DFT results

| Formula | Space group | Functional | T_Curie [K] | Mean-field transition temperature TMF [K] | ΘCW [K] | Magnon band width [meV] |
|---|---|---|---|---|---|---|
| monoclinic Ti3Y2Si4 | P21/c, monoclinic | DFT (r2SCAN) | 74 | 90 | 90 | 50 |